| Formula | Symmetry | System | Functional | Remark | Result |
|---|---|---|---|---|---|
| A15 PtV3 | No. 223 | - | PBEsol | - | magnetic moment 0.00 μB per atom |
| TlPd5CsTe2 | No. 123 | pair: Te Tl | PET-MAD scaled to r²SCAN+rVV10, in a cluster expansion on structures that the potential relaxed and DFT didn't | from a poor fit | antisite defect fraction xAS(1000 K) from a DFT-scaled MLFF cluster expansion 0.0 % |
| AgTe3 | No. 229 | - | r2SCAN | - | magnetic moment 0.00 μB per atom |
| yttrium carbonate fluoride | No. 190 | - | r2SCAN | - | magnetic moment 0.00 μB per atom |